compound  system  functional  remark  result
otherwise H-covered Si(110)  band of the Ge-B stretch of BH2 bonded to Ge (one mode per cell) at the reacting site after the step BH3(g) → BH2* + H* (at two bonded surface atoms (bare Ge and bare Ge)), 1.3 nm² cell  rev-vdW-DF2  the product may have lower forms  average interatomic distance in the bonds that stretch 2.001 angstrom
a-InGaZnO (In:Ga:Zn = 5:1:6)  O atom (neighbours In at 2.03 Å (which has 5 O), In at 2.05 Å (5 O), In at 2.08 Å (5 O); 3.04 Å from the defect) at interstitial H (charge -1; as H on metal; nearest metals Zn at 1.7 Å, Zn at 1.9 Å, In at 2.3 Å, Zn at 2.5 Å and Zn at 3.1 Å)  r2SCAN ΔSCF  not checked against measurements; a learned potential made the glass; usually not the lowest form at this charge; includes a lasting rearrangement of the glass; without the cell's charged background, about 0.2 eV higher per unit of positive charge  O 1s XPS binding energy shift vs. the mean over O atoms in the defect-free film -0.10 eV
AlI3* on Al-terminated Al3Ti(110) precovered by N(CH3)2* at 3.6 nm⁻²  1.4 nm² cell  rev-vdW-DF2  this method missed its lab check on clean surfaces; the layer rearranges into a higher form than its reference, and a lower one may exist; an adsorbed state may be short-lived; it may split as it lands  adsorption energy penalty vs. the clean surface (positive = weaker binding) 0.97 eV
the gas-phase dissociative ionization e⁻ + ScCl2(OtBu) → ScCl2⁺ + OtBu + 2 e⁻  -  ωB97M-V//ωB97X-D3(BJ)  not checked against measurements  thermochemical reaction threshold ΔE(0 K) 12.29 eV
Ge(110) surface with each topmost Ge atom bonded to one H atom  etch step (*Ge)(*GeH)GeBr2 → the surface without it + GeBr2(g) (GeBr2 leaving; once the site has reacted with 1 HBr), 1.36 nm² cell  HSE06-D3(BJ)//r2SCAN+rVV10 with a ωB97M-V cluster correction  r2SCAN+rVV10 missed its lab check on desorption  reaction energy for infinitely separated products 0.77 eV; desorption energy E_des of the volatile product 0.67 eV
amorphous GaZnO_x (Ga/Zn = 5/1)  Ga atom (neighbours O at 1.94, 1.95, 2.06 and 2.12 Å; H at 1.53 Å; nearest metal Ga at 3.06 Å; 1.53 Å from the defect) at an O vacancy holding two H (charge 0; as two H on metals; the missing O was bonded to 3 Ga; nearest metals Ga at 1.9 Å, Ga at 2.1 Å, Ga at 2.6 Å, Ga at 3.0 Å and Ga at 3.4 Å)  r2SCAN ΔSCF  not checked against measurements; a learned potential made the glass  Ga 2p XPS binding energy shift vs. the mean over Ga atoms in the defect-free film -0.49 eV
reaction intermediate of NiCl2 + AlH(CH3)2 → NiHCl + Al(CH3)2Cl (ligand exchange, gas phase)  triplet, with both the old and the new bonds  ωB97X-D3(BJ)  -  Ni-Cl bond length (bond that breaks during the reaction) 2.25 angstrom; Ni-Cl Mayer bond order (bond broken by the reaction) 0.64; Al-H bond length (bond that breaks during the reaction) 1.76 angstrom; Al-H Mayer bond order (bond broken by the reaction) 0.42; Ni–H distance (bond formed in the reaction) 1.62 angstrom; Mayer bond index of the Ni-H bond that the reaction creates 0.55
bare a-Al2O3 surface  one impact of a neutral 25 eV Ar atom, incident along the normal, aimed at a point 0.1 Å from the middle of the widest gap between the top atoms, on a line that passes 0.60 Å from O 1.6 Å below the top and 1.78 Å from Al 1.7 Å below the top, slab at 0 K, at the moment of the greatest force on the projectile  r2SCAN+rVV10 on r2SCAN geometries  not checked against measurements; one trajectory, not a mean; a learned potential made the glass  potential energy with respect to the substrate at rest and the projectile at infinite separation 8.26 eV